First-principles data

Crystal, Case, Method, Number of surviving S vacancies, Number of surviving W vacancies, Final count of defect atoms (interstitials + shifted atoms + antisites), Number of replacement atoms (excluding antisites), Final displacement of the primary knock-on atom [Å]
WS2, "PKA on the S sublattice, 2H polytype, bonded to 3 W, 150-atom cell at 0 K, at r2SCAN+rVV10's lattice, kicked about 3° off the line of one of its bonds, towards that neighbour, 3° from pointing at a bonded neighbour, 47° from the c axis, on a line that passes 0.1 Å from the W atom 2.4 Å ahead, one trajectory after a recoil of 17.2 eV", r2SCAN molecular dynamics, 1, 0.00, 1, 0.00, 5.2